Simulation summary

- K3NbSe4 (Pnma, #62), Ba incorporated on the K sublattice, 8d site (0.06, 0.55, 0.29): r2SCAN+rVV10 with HSE06 band edges (remark: further charges may be stable) transition level above valence band (+1/0) 1.98 eV, transition level below conduction band (+1/0) 0.67 eV
- hafnon (HfSiO4), F incorporated on the O sublattice neighboring a missing O atom: hybrid DFT (HSE06) metastable transition level above valence band (0/-1) 5.57 eV, metastable transition level below conduction band (0/-1) 1.67 eV
- orthorhombic ZnGeN2, H interstitial, Δμ at the growth limit of lowest defect ΔH_f: r2SCAN with HSE06 band edges formation energy with Fermi level at valence band top (charge +1) -0.39 eV, formation energy with Fermi level at valence band top (charge -1) 5.62 eV
- LaCuSe2 (P21/c, #14), missing Cu atom: r2SCAN with HSE06 band edges transition level above valence band (0/-1) 0.02 eV, transition level below conduction band (0/-1) 1.71 eV
- BiAlSe (P21/m, #11): r2SCAN+rVV10 layer ionisation energy 4.51 eV, layer electron affinity 3.08 eV, layer thickness between outermost nuclei 3.15 Å, layer spacing in the crystal 6.01 Å, shortest contact between layers 3.74 Å
- ZnBe2S3 (Fdd2, #43), missing Zn atom: r2SCAN with HSE06 band edges (remark: further charges may be stable) unpaired electrons (charge +2) 0.00, unpaired electrons (charge -1) 1, unpaired electrons (charge -2) 0.00
- EuCuP (P63/mmc, #194): DFT (r2SCAN) nearest neighbours (Cu–P) 2.33 Å, nearest neighbours (Eu–Cu) 3.11 Å
- Ta2O3(SeO4)2 (R-3m, #166): r2SCAN+rVV10 exfoliation energy 33.6 meV/Å², exfoliation energy 57 meV/atom, layer ionisation energy 9.48 eV, layer electron affinity 6.11 eV
- Ba2In2O5 (010) surface (Pmm2, #25), outermost layer half a layer of InO2, subsurface Ba: DFT (r2SCAN) surface energy 1.26 J/m2
- ScAl7N8 (Cm), Si on Al's site, site 4b at 0.25 0.25 0.5, in the growth that favours it most: r2SCAN with HSE06 band edges (remark: further charges may be stable) formation energy with Fermi level at valence band top (charge +1) -3.22 eV, formation energy with Fermi level at valence band top (charge -1) 7.29 eV
- NiTixMn1−xO3 (x = 0.25) (R-3, #148), statistically disordered mixed crystal: r2SCAN+U energy of formation -1.85 eV/atom
- NaYbP2S6 (100) surface (P-1, #2), outermost layer Na, subsurface S: r2SCAN+rVV10 work function 3.38 eV
- Sr2CaP2 (Ibam, #72), Eu incorporated on the Ca sublattice: r2SCAN+rVV10 with HSE06 band edges transition level above valence band (+1/0) 0.38 eV, transition level below conduction band (+1/0) 1.58 eV
- Hg2Cd3SeS4 (I-4m2), (001) surface, ending in half a plane of Hg over S, from the bulk band edges: hybrid DFT (HSE06) ionization energy 5.94 eV
- Sr3InP3 (Pnma), (101) surface, ending in Sr (out of SrP) over P (out of SrP) and Sr: r2SCAN+rVV10 outer atoms move out from slab middle (Sr) 0.07 Å
- DyCl3 (010) surface (Cmcm, #63), outermost layer Cl, subsurface 2 Cl, from the bulk band edges: r2SCAN+rVV10 (remark: 4f levels left out) electron affinity 3.89 eV
- CaInF5 (C2/c, #15), missing F atom, site (0.24, 0.03, 0.63), multiplicity 8, Wyckoff letter f: r2SCAN with HSE06 band edges (remark: further charges may be stable) unpaired electrons (charge +1) 0.00, unpaired electrons (charge 0) 1, unpaired electrons (charge -1) 0.00
- SiO2, Au hopping between interstitial positions, α-quartz, singly negative: CCSD(T) embedded in RPA+ (remark: this method missed its lab check) migration barrier (along [0 0 1]) 0.38 eV
- Sr2BiGeS5 (Cmc21), (010) surface, ending in S over S: r2SCAN+rVV10 work function 4.35 eV
- Sc2TeSe2 (Immm, #71), Te antisite on the Se site, Δμ at the growth limit of lowest defect ΔH_f: r2SCAN+rVV10 with HSE06 band edges formation energy with Fermi level at valence band top (charge +2) 1.09 eV, formation energy with Fermi level at valence band top (charge +1) 0.54 eV, formation energy with Fermi level at valence band top (charge 0) 0.14 eV
- alpha-quartz GeO2, P incorporated on the Ge sublattice neighboring a missing Ge atom: hybrid DFT (HSE06) (remark: P_Ge–v_Ge can rearrange into a lower defect) metastable transition level above valence band (-1/-2) 4.61 eV, metastable transition level below conduction band (-1/-2) 0.85 eV
- t-ZrO2 (100) surface, outermost layer half a layer of ZrO2, subsurface ZrO2, from the bulk band edges: hybrid DFT (HSE06) electron affinity 1.56 eV; vs lab value: ZrO2 (phase not stated): electron affinity 2.4 eV
- CrBr2 (C2/m), (20-1) surface, ending in Br over Cr, from the bulk band edges: r2SCAN+U+rVV10 electron affinity 4.17 eV
- Zn4TeSe3 (P-43m), N on Se's site: r2SCAN+rVV10 with HSE06 band edges transition level above valence band (0/-1) 0.10 eV, transition level below conduction band (0/-1) 2.03 eV